Calculated properties

C3 Mo4 Si1 (Pmm2) / PBEsol / density of states within about 0.2 eV of the Fermi level: 0.344 states/eV per atom
cesium potassium sulfide (CsKS) (P4/nmm) / DSH / calculated band gap: 4.39 eV
Hf-Li-Al compound Hf$_{3}$LiAl$_{2}$ (P4/mmm) / r²SCAN / volume: 19.0 Å³ per atom
cobalt indium boride (Co$_{2}$InB$_{2}$) (Cmmm) / vdW-DF / density of states within about 0.4 eV of the Fermi level: 0.528 states/eV per atom